Compound, Space group, System, Theory, Remark, γ_surf [J m-2]
(0001) MoSn2 surface, No. 180, 9.8 Å slab, DFT-PBE, doubtful: it includes the strain energy of another functional's geometry, 0.9
(11-20) SeSnTe surface, No. 156, 10.3 Å slab, DFT-r2SCAN, doubtful: it includes the strain energy of another functional's geometry, 0.3
layered hexagonal AlN, P63/mmc, "(10-10) surface, 5.7 Å film", revPBE+D3, doubtful: it includes the strain energy of another functional's geometry, 2.4
(111) Al3Zn surface, No. 221, 9.3 Å slab, PET-MAD-S 1.6 (machine-learned potential), -, 0.9
(001) ordered Sn0.5Ge0.5O2 surface, No. 14, 10.2 Å slab, SevenNet-0+D3(BJ) (machine-learned potential), -, 1.5
(110) Au4Cr surface, No. 87, 4.6 Å slab, DFT-PBE, -, 0.9
(0001) corundum-type diindium trioxide surface, No. 167, 7.3 Å slab, SevenNet-l3i5 (machine-learned potential), -, 0.9
(010) nickel trialuminide surface, No. 11, 7.2 Å slab, DFT-r2SCAN, doubtful: it includes the strain energy of another functional's geometry, 1.3
(11-20) AsGa3PSb surface, No. 156, 4.1 Å slab, MACE-MPA-0 (machine-learned potential), -, 0.4
(10-11) AlGaO3 surface, No. 148, 8.1 Å slab, PBE+D3(BJ), -, 2.1
(11-20) C2Ge3Si3Sn2 surface, No. 160, 3.7 Å slab, DFT (LDA), doubtful: it includes the strain energy of another functional's geometry, 0.6
(010) PtSi2Ti surface, No. 26, 9.4 Å slab, DFT-PBE, -, 1.3